First-principles data

## Pt$_2$CoCr (P4/mmm, No. 123)
PBE results
largest atomic moment: 2.68 μB
magnetisation: 0.24 T
size of the spin polarisation at Fermi level: 91 %

## AgRbTe (Pnma, No. 62)
DD-RSH-CAM with spin-orbit coupling results
computed excess of the least direct gap over the band gap by DD-RSH-CAM: 0.00 eV

## PbC$_4$O$_4$ (lead squarate) (C2/m, No. 12)
HSE06 results
computed least direct gap: 3.23 eV

## LiBeF$_3$ (lithium trifluoroberyllate) (R$\bar{3}$, No. 148)
r2SCAN+rVV10 results
static dielectric constant: 3.0

## H$_3$F$_6$N (P1, No. 1)
HSE06 results
computed band gap: 8.62 eV

## Ru$_2$FeNb (P4/mmm, No. 123)
r²SCAN results
volume: 14.6 Å³/atom

## PaNaKr$_2$Cl$_6$ (Fm$\bar{3}$m, No. 225)
DD-r2SCANH with spin-orbit coupling results
computed band gap: 6.16 eV

## CsAsO$_2$ (cesium metaarsenite) (C2/m, No. 12)
r2SCAN+rVV10 results
density: 4.04 g/cm³
energy above competing phases: 53 meV/atom
cohesive energy: 4.00 eV/atom

## V$_2$BeO$_6$ (C2/c, No. 15)
DD-r2SCANH results
excess of the least direct gap over the band gap by DD-r2SCANH: 0.03 eV

## Tl2PdBr6 (R-3)
r2SCAN+rVV10 results
density: 6.31 g/cm³
cohesive energy: 2.66 eV/atom

## AgCl (silver chloride) (P6$_3$/mmc, No. 194), temperature: 300, carriers: holes, doping: 19
r2SCAN's bands with HSE06's correction to the gap (with spin-orbit coupling) results
computed band gap with spin-orbit coupling: 2.32 eV
observed: AgCl (Fm-3m): band gap 3.2 eV (298 K)

## NbBe$_7$O$_9$F (P2$_1$, No. 4), no spin
r²SCAN results
formation energy: -2.98 eV/atom

## CuI5Br4 (I-4)
r2SCAN+rVV10 results
formation energy: -0.02 eV/atom

## Ga$_4$Ba (I4/mmm, No. 139)
r²SCAN results
phonon-limited resistivity at 300 K along the best direction: 17.73 μΩ cm
ratio of the highest to the lowest resistivity by direction: 2.15
phonon-limited resistivity at 77 K by Ziman's formula in r2SCAN: 3.98 μΩ cm
rise of the phonon-limited resistivity with temperature at 300 K in r2SCAN: 0.35 % per K
Drude lifetime of the electrons at 300 K in r2SCAN: 10.0 fs
plasma energy in r2SCAN: 4.76 eV

## CaTaO$_4$H (Cm, No. 8)
r2SCAN, static, by perturbation theory results
powder-averaged static d: 5.12 pm/V
largest static d for like polarisations: 6.94 pm/V

## ammonium bromide phase IV
r2SCAN+rVV10 results
formation energy: -0.60 eV/atom
observed: NH4Br (solid, Pm-3m): formation enthalpy -0.466 eV/atom (298 K)